Simulation summary

According to PET-OMat-S+D3(BJ) (machine-learned potential), ordered Ge<sub>1.5</sub>Si<sub>1.5</sub>N<sub>4</sub> [P-6] ((0001) plane strained biaxially by +1.5%) has an elastic strain energy of 7.225 meV/atom and a mean in-plane normal stress in the tension-positive convention of 6.664 GPa.